Simulation summary

formula	symmetry	system	functional	remark	result	measured
Co2NiGe2	R3m	-	PBEsol	-	mean density of states in a window of roughly ±0.2 eV centred on EF 0.500 states/eV per atom; Hill-averaged shear modulus GH 57.46 GPa; modulus of elasticity (Hill average) 156.3 GPa; C11 348.5 GPa; C12 169.7 GPa; C13 112.9 GPa	-
Y2SSe2	C2/m	-	DD-RSH-CAM	-	calculated E_gap 2.5 eV	-
cubic NaBH4	F-43m	-	PBEsol	-	volume 9 Å^3/atom	-
Au2In2BiSb	R3m	-	AM05	doubtful: it includes the strain energy of another functional's geometry	E_form -0.1 eV atom⁻¹	-
LiZnN	F-43m	-	PBEsol	-	νH 0.206; polycrystalline longitudinal sound velocity 7.087 km/s; polycrystalline transverse sound velocity 4.315 km/s; elastic-constant Debye temperature TD 669.9 K	-
Sr2AgAuO4	C2/m	-	PBEsol	-	conduction-band effective mass 0.31 mₑ	-
CrMn2Ga	Fm-3m	+2.4% biaxial strain in the (001) plane, other dimensions held	SOGGA	doubtful	calculated E_gap 0.0 eV	-
CdSnSiO5	C2/c	-	r2SCAN+D3(BJ)-ATM	-	lowest zone-centre optic mode frequency (negative when imaginary) 15.98 cm⁻¹; direction-averaged optical dielectric constant 3.481; polarization-averaged long-wavelength refractive index 1.866	-
AgSn2	Fm-3m	ε_biax = +0.8% in the (111) plane	r2SCAN+SOC	-	strain energy -0.244 meV/atom; mean biaxial stress (tension positive) -0.144 GPa	-
TaNbAl	I4mm	-	r2SCAN	-	basal-plane resistivity due to electron-phonon scattering at room temperature 58.70 μΩ cm; phonon-limited resistivity along the c axis at room temperature 66.00 μΩ cm; electron-phonon mass enhancement parameter λ 0.788; mean free path le of conduction electrons at room temperature 1.933 nm	-
InAl3N3As	R3m	-0.75% biaxial strain in the (0001) plane	vdW-DF2	-	volume 15 Å^3/atom	-
NiAl2	P-62m	-	PBEsol	-	room-temperature resistivity 18 μΩ cm	-
NaBeP	P-6m2	-	AM05	-	conduction-band effective mass 0.39 mₑ	-
Yb4Ag3PtSb4	P-43m	-	PBEsol	-	E_form -0.7 eV atom⁻¹	-
CuAg2SbTe4	Cmmm	-	HSE06	-	volume 25 Å^3/atom	-
white tin (Sn)	-	uniaxial strain ε = +1.5% along [110]	r2SCAN	-	calculated E_gap 0.0 eV	unstrained Sn (I41/amd): band gap 0 eV (a metal, no gap)
Ni2Ga2Sn	P-3m1	-4.5% biaxial strain in the (0001) plane, other dimensions held	r2SCAN	-	mean density of states in a window of roughly ±0.2 eV centred on EF 0.224 states/eV per atom; strain energy 60.89 meV/atom; mean biaxial stress (tension positive) -16.29 GPa	-
K2BiO3F	I4mm	-	PBEsol	-	bulk modulus K 57 GPa	-
RbK2ReO4	I-4	+1.6% biaxial strain in the (001) plane	LC-ωPBE	-	lowest zone-centre optic mode frequency (negative when imaginary) 78.32 cm⁻¹	-
SrTiN2	P4/nmm	-	LDA	-	E_form -2.0 eV atom⁻¹	-
GaAlP2	R-3m	-	r2SCAN	-	volume 21 Å^3/atom	-
Ba5SrS2Se4	C2/m	-	PBEsol	-	static dielectric constant κ 15	-
FeCo4Zn3	P4/mmm	-	r2SCAN	doubtful	volume 12 Å^3/atom	-
Cs2KCo3Se6	C2/m	+2.4% biaxial strain in the (100) plane	PBEsol	without LO-TO splitting	highest-frequency Γ mode without LO–TO splitting 264 cm⁻¹	-